{"formula": "2H-GaAs", "case": "(21-30) surface plane", "xc": "DFT (r2SCAN)", "E_surf [J m⁻²]": 0.64, "expt.": "GaAs (F-43m): surface energy = 0.73 J/m² (single crystal, (110) face, indentation bend fracture)"}